CoNi$_{7}$Si$_{2}$Ge$_{2}$ (Pm); r2SCAN meta-GGA; lattice parameter a: 5.062 Å; b: 3.701 Å; cell parameter along the c axis: 7.104 Å; mass density: 8.376 g cm⁻³; average nearest-neighbor distance: 2.319 Å; lattice parameter β (conventional cell): 90.39 °
copper(I) telluride (Cu$_{2}$Te) (Cmcm); HSE06+D3(BJ) (remark: doubtful: it relaxed to a cell whose proportions differ from the given one's by over 8%); calculated energy band gap: 0.0 eV [observed: Cu2Te (phase not stated): band gap 1.04 eV (300 K, indirect)]
Ag2AuCu5 (Amm2); DFT-LDA; V/N: 13 Å³ per atom
RhTi4Al5 (P4/mmm); DFT (PBEsol); V/N: 15 Å³ per atom